Calculated properties

Ge3Si5 [R3m], neutral missing germanium atom (site 1 of 3), 32-atom cell, Ge-rich by SevenNet-l3i5 (machine-learned potential) -> E_form 2.05 eV
cubic antiperovskite MgCNi3, neutral missing magnesium atom, 35-atom cell, from the pure elements by GGA-PBE -> E_form 2.31 eV
SnGe13Si2 [P3m1], neutral H interstitial, 64-atom cell, from the pure elements by SevenNet-0 (machine-learned potential) -> E_form 0.68 eV
WMoB [P3m1], neutral W-on-Mo antisite, 27-atom cell, from the pure elements by r²SCAN -> E_form 0.05 eV
Mg4HfTiO8 [C2/m], neutral titanium-on-magnesium antisite defect (4-fold site), 28-atom cell, from the pure elements by SevenNet-l3i5 (machine-learned potential) -> E_form 1.08 eV
α-germanium telluride, neutral germanium-on-tellurium antisite defect, under +1.6% of biaxial strain in the (0001) plane, 32-atom cell, Ge-rich by SevenNet-0 (machine-learned potential) -> E_form 0.82 eV
TaNb3C3 [R3m], neutral C vacancy (site 1 of 3), under +1.5% of biaxial strain in the (0001) plane (on the ordered crystal's own axes), 28-atom cell, from the pure elements by PET-OMat-S (machine-learned potential) -> E_form 1.52 eV
MgZn2Te3 [Pmm2], neutral missing magnesium atom, 24-atom cell, from the pure elements by r²SCAN+D3(BJ)-ATM (remark: doubtful: it includes the strain energy of another functional's geometry) -> E_form 4.10 eV
2H-gallium arsenide, neutral interstitial lithium, 36-atom cell, Ga-rich by PBE+D3(BJ) (remark: doubtful: it includes the strain energy of another functional's geometry) -> E_form 0.29 eV
Hf5ZrN6 [P-6m2], neutral N vacancy (site 2 of 3), 48-atom cell, from the pure elements by GGA-PBE (remark: doubtful) -> E_form 3.43 eV
AlCu [R-3m], neutral missing aluminum atom, 32-atom cell, Al-rich by GGA-PBE -> E_form 1.12 eV
GaAl2As3 [P3m1], neutral missing gallium atom, under +1% of biaxial strain in the (0001) plane ({111} on the underlying cubic axes), 54-atom cell, from the pure elements by PET-OMat-S+D3(BJ) (machine-learned potential) -> E_form 3.39 eV